Crystal & Symmetry & Functional & Result \\
\hline
alpha-Na$_{2}$Si$_{2}$O$_{5}$ & - & DFT (r2SCAN) & m*$_{h}$,∥c 5.5 m₀; hole effective mass along [010] 9.0 m₀; hole effective mass along the a axis 9.8 m₀ \\
Co(IO$_{3}$)$_{2}$·4H$_{2}$O & P2$_{1}$/c, #14 & r2SCAN+rVV10 shifted to the HSE06 gap & b-axis refractive index at 589 nm 1.73; index of refraction at 22° to the a-axis for a wavelength of 589 nm 1.78; principal index of refraction at λ = 589 nm with vibration direction 31° from c 1.82 \\
Y5Ga2Sb & I4/mcm & DFT (r2SCAN) & DOS at E$_{F}$ with SOC 0.74 per eV per atom \\
V$_{4}$O$_{5}$F$_{7}$ & P1, #1 & r2SCAN+U shifted to the HSE06 gap & theoretical blueshift of the absorption onset from the bandgap 0.20 eV; optical absorption edge at 10 μm⁻¹ (direct transitions only) 3.10 eV; direct-transition absorption coefficient α(589 nm) 0.00 per μm; ideal solar cell efficiency η (thickness L = 0.5 μm, direct absorption) 6.8 % \\